Simulation summary

compound	case	functional	remark	out-of-plane IR intensity per cell [km/mol]
hydroxylated α-cristobalite SiO2(101) (single silanols, 4.9 OH/nm²)	band of the antisymmetric C-H stretch of CH3 bonded to N (the higher in wavenumber of 2 such; 9 modes per cell) at the reacting site after the step Zn-O-H* + Hf(NMe2)4 → Zn-O-Hf(NMe2)3* + HNMe2 (earlier: ZnMe2 binds at O-H and loses Me as CH4, then H2O replaces the grafted group's Me with OH, releasing CH4), 1.6 nm² cell	PBEsol	not checked against measurements; the product may have lower forms	48